Relaxed structures from a DFT study of these cases:
- bulk tetragonal (P42/nmc) Hf0.5Zr0.5O2; ordered alloy, clamped to the polar phase's lattice in its (100) plane, pseudocubic indices, fourfold axis in the plane along the polar phase's long axis
- bulk hcp Ru; stress-free
- a shorted capacitor of tetragonal (P42/nmc) Hf0.5Zr0.5O2 (100) between Ru(0001) electrodes; 8 cation planes thick, ordered alloy, clamped to the polar phase's lattice, pseudocubic indices, fourfold axis in the plane along the polar phase's long axis, hcp Ru strained to fit the film, abrupt single-domain model

They can include metastable forms, forms that only their symmetry keeps from distorting, and reference structures, such as a clean host or a free molecule. Many lattices were held, and may come from another functional. Learned potentials proposed many of the starting structures, and made any amorphous part.

A periodic stack of film and electrode (24 Hf, 96 O, 78 Ru and 24 Zr atoms), relaxed in r2SCAN+rVV10 with its third lattice vector free:
222
Lattice="5.2469 5.0351 0 -5.2423 10.0702 0 -4.5852 -0.7373 33.919" pbc="T T T"
Zr -2.507 7.194 0.032
Hf 0.075 4.79 0.068
Hf -0.037 14.851 0.052
Hf 0.238 9.927 0.157
O 3.777 6.021 0.797
O -1.468 11.107 0.825
O -3.635 8.673 0.935
O 1.238 6.244 1.021
O -1.028 8.61 1.148
O 1.661 3.678 1.229
O -1.286 6.12 1.321
O -4.098 11.154 1.269
O -1.019 3.554 1.438
O 1.62 8.74 1.426
O 1.331 11.174 1.464
O -0.909 13.74 1.501
Zr 2.835 4.959 2.417
Zr -2.461 9.981 2.365
Hf 0.184 7.404 2.463
Hf 0.288 2.441 2.581
Hf 0.229 12.516 2.56
Zr -2.457 4.918 2.666
O -0.823 1.074 3.546
O -0.844 11.116 3.516
O 1.793 6.329 3.557
O -1.443 8.68 3.687
O -4.017 8.823 3.652
O -3.414 11.347 3.666
O 1.195 3.786 3.812
O -0.845 6.184 3.831
O 1.149 8.725 3.841
O -3.506 6.21 3.926
O -1.423 13.769 3.891
O -1.413 3.677 3.953
Hf -5.179 9.94 5.031
Hf 0.106 10.019 5.037
Zr -2.412 7.518 5.064
Zr 2.629 7.466 5.059
Zr -2.545 12.555 5.074
Hf 0.037 4.876 5.15
O 3.745 6.106 6.12
O -1.483 11.175 6.126
O 1.113 6.253 6.215
O -3.572 8.773 6.224
O -4.158 11.304 6.2
O -0.921 8.716 6.302
O 1.658 8.735 6.348
O 1.647 3.721 6.362
O -4.122 6.196 6.36
O -1.461 6.211 6.378
O -0.924 13.736 6.37
O -0.976 3.682 6.457
Zr -2.495 10.013 7.547
Hf 0.195 2.448 7.606
Zr -2.573 4.966 7.616
Zr 2.781 4.995 7.572
Hf 0.116 7.46 7.598
Hf 0.172 12.519 7.607
O -0.888 1.154 8.727
O 1.733 6.358 8.685
O -0.89 11.211 8.712
O -3.475 11.419 8.662
O -3.522 6.339 8.823
O 1.073 8.821 8.831
O -4.121 8.865 8.775
O 1.089 3.791 8.905
O -1.514 8.756 8.878
O -1.496 13.791 8.898
O -1.527 3.768 8.979
O -0.889 6.267 8.957
Zr -2.632 2.482 10.109
Hf -5.257 9.93 10.124
Zr -2.607 12.553 10.14
Hf -0.042 4.89 10.206
Zr -2.535 7.504 10.174
Hf -0.04 9.978 10.151
O -1.554 1.134 11.241
O -1.585 11.173 11.197
O -4.218 11.324 11.204
O -4.178 6.245 11.319
O 1.066 6.239 11.311
O -3.668 8.783 11.326
O 1.528 8.755 11.334
O -1.052 13.751 11.425
O -1.092 3.707 11.522
O 1.558 3.726 11.457
O -1.523 6.236 11.532
O -1.041 8.728 11.476
Hf 0.128 2.43 12.619
Zr -2.753 4.97 12.641
Zr 2.687 5.041 12.611
Hf 0.015 7.397 12.665
Hf -5.126 7.514 12.654
Zr -2.596 10.049 12.684
O -3.47 11.604 13.635
O -0.83 11.118 13.664
O -0.976 1.217 13.783
O 1.631 6.361 13.775
O -3.509 6.52 13.779
O 0.901 8.891 13.784
O -4.368 9.053 13.769
O -1.698 13.822 14.019
O 0.845 3.817 14.065
O -1.744 3.961 14.111
O -1.795 8.847 14.152
O -0.906 6.484 14.276
Zr -2.76 2.532 15.146
Hf -5.527 9.901 15.222
Hf -0.269 9.86 15.194
Zr -2.979 12.75 15.285
Hf -0.211 4.937 15.421
Zr -2.674 7.399 15.406
O -1.718 11.246 16.1
O -1.658 1.162 16.207
O -4.33 11.297 16.193
O -4.047 3.628 16.271
O -4.252 6.132 16.378
O -4.07 8.719 16.426
O -1.339 3.676 16.559
O 0.997 6.227 16.576
O -6.736 8.742 16.59
O 1.192 3.797 16.689
O -1.403 8.746 16.682
O -1.649 6.179 16.811
Hf -5.536 7.298 17.379
Zr -2.918 10.234 17.572
Hf -0.255 2.291 17.733
Hf -0.105 7.516 17.71
Zr 2.52 5.23 17.784
Zr -2.764 4.576 17.857
O -2.514 2.396 18.325
O -5.934 10.517 18.421
O -3.588 11.927 18.442
O -4.611 4.159 18.539
O -1.214 10.944 18.511
O -4.733 8.067 19.016
Ru 0.18 6.205 20.328
Ru -2.626 2.353 20.424
Ru -0.23 3.606 20.407
Ru -4.639 3.94 20.524
Ru 2.155 4.638 20.485
Ru -2.194 5.13 20.482
Ru -4.219 6.661 20.546
Ru -1.774 7.777 20.488
Ru -3.831 9.246 20.495
Ru -1.433 10.487 20.482
Ru -5.893 10.818 20.468
Ru -3.47 12.064 20.465
Ru -6.255 8.193 20.564
Ru -2.157 0.888 22.53
Ru -4.173 2.417 22.511
Ru -1.741 3.609 22.536
Ru -2.947 10.602 22.537
Ru -4.979 12.14 22.51
Ru 0.668 4.773 22.642
Ru -3.738 5.16 22.584
Ru -1.317 6.333 22.611
Ru -5.783 6.697 22.593
Ru -3.326 7.878 22.58
Ru -0.94 9.029 22.556
Ru -5.369 9.42 22.582
Ru -2.563 13.297 22.583
Ru -2.664 2.341 24.687
Ru -0.252 3.474 24.692
Ru -4.676 3.881 24.73
Ru -2.251 5.044 24.716
Ru 0.169 6.223 24.726
Ru -4.275 6.586 24.72
Ru -1.849 7.77 24.725
Ru -6.292 8.135 24.722
Ru -3.865 9.323 24.706
Ru -8.298 9.701 24.703
Ru -1.452 10.464 24.718
Ru -5.889 10.874 24.697
Ru -3.473 12.006 24.727
Ru -2.158 0.907 26.864
Ru -4.177 2.444 26.87
Ru -1.758 3.586 26.889
Ru 0.647 4.751 26.865
Ru -3.776 5.129 26.883
Ru -1.354 6.315 26.878
Ru -5.799 6.682 26.896
Ru -3.37 7.86 26.884
Ru -7.812 8.226 26.851
Ru -0.95 9.021 26.894
Ru -5.391 9.401 26.858
Ru -2.969 10.57 26.896
Ru -4.987 12.115 26.854
Ru -8.326 9.652 28.914
Ru -2.291 5.039 29.027
Ru 0.15 6.197 29.009
Ru -4.303 6.563 29.01
Ru -1.857 7.732 29.046
Ru -6.319 8.113 29.037
Ru -3.899 9.28 29.003
Ru -5.894 10.842 28.994
Ru -2.674 2.341 29.057
Ru -0.27 3.489 29.056
Ru -4.695 3.885 29.075
Ru -6.704 5.427 29.057
Ru -3.485 12.029 29.06
Ru -7.428 10.842 31.03
Ru -4.198 2.409 31.122
Ru 0.65 4.788 31.069
Ru -1.386 6.216 31.096
Ru -3.441 7.777 31.076
Ru -5.422 9.367 31.057
Ru -3.034 10.579 31.063
Ru -5.057 12.113 31.103
Ru -1.761 3.625 31.169
Ru -6.239 3.969 31.168
Ru -3.819 5.119 31.165
Ru -5.843 6.636 31.155
Ru -7.801 8.228 31.158
O -8.367 9.789 32.636
O -0.794 2.818 32.953
O -3.496 10.751 33.022
O -3.581 7.637 33.06
O -4.194 2.184 33.163
O -6.447 3.907 33.241
Zr -7.477 11.558 33.722
Zr -1.809 6.962 33.888
